DFT results

Task: estimate the r²SCAN result for a dilute Se impurity in Nb₄AlC₂ (Cmcm).
Answer: heat of solution of selenium on the carbon sublattice 1.04 eV, ΔH_sol(Se on C site) at saturation 2.62 eV and Se_C defect relaxation volume ΔV_rel 14.8 Å^3

Task: estimate the r²SCAN result for a dilute Se impurity in Zr₂TaC₃ (I4/mmm).
Answer: heat of solution of selenium on the carbon sublattice 0.43 eV, ΔH_sol(Se on C site) at saturation 2.91 eV and Se_C defect relaxation volume ΔV_rel 14.6 Å^3

Task: estimate the r²SCAN result for a dilute Se impurity in Zr₅NbC₆ (C2/m).
Answer: heat of solution of selenium on the carbon sublattice 0.31 eV, ΔH_sol(Se on C site) at saturation 2.51 eV and Se_C defect relaxation volume ΔV_rel 14.2 Å^3

Task: estimate the r²SCAN result for a dilute Se solute in Ti2V3C4 (C2/m).
Answer: heat of solution of selenium on the carbon sublattice 2.11 eV, ΔH_sol(Se on C site) at saturation 4.01 eV and Se_C defect relaxation volume ΔV_rel 14.1 Å^3

Task: estimate the r²SCAN result for a dilute Se solute in Ti2NbC3 (Pnma).
Answer: heat of solution of selenium on the carbon sublattice 0.89 eV, ΔH_sol(Se on C site) at saturation 2.45 eV and Se_C defect relaxation volume ΔV_rel 13.4 Å^3

Q: What does LDA give for a dilute Se impurity in V₈C₇ (P4₃32)?
A: The heat of solution of selenium on the carbon sublattice is 3.66 eV, the ΔH_sol(Se on C site) at saturation is 4.16 eV and the Se_C defect relaxation volume ΔV_rel is 13.3 Å^3.